Within r2SCAN, Zr$_2$AsN (space group No. 194) is found to have a calculated band gap of 0.00 eV.

Within r2SCAN, Au$_2$Zn$_4$Ga (space group No. 12) is found to have a product of resistivity and electron mean free path along the least favourable axis of 14.9 ×10⁻¹⁶ Ω m².

FeCo$_2$ (space group No. 12) was studied in r2SCAN+SOC, where its magnetic anisotropy energy density equals 0.28 MJ/m³, its magnetocrystalline energy equals 0.020 meV per magnetic atom, its anisotropy field B$_a$ equals 0.31 T, its dimensionless magnetic hardness (κ) equals 0.26, its upper limit of the energy product equals 485 kJ/m³ and its spin magnetization equals 2.29 T.

Within r2SCAN, Mg$_3$TiPt$_4$ (space group No. 123) is found to have an elastic constant C$_{11}$ of 237 GPa, an elastic constant C$_{12}$ of 81.1 GPa, an elastic constant C$_{13}$ of 121 GPa, an elastic constant C$_{33}$ of 184 GPa, an elastic constant C$_{44}$ of 89.3 GPa and an elastic constant C$_{66}$ of 62.7 GPa.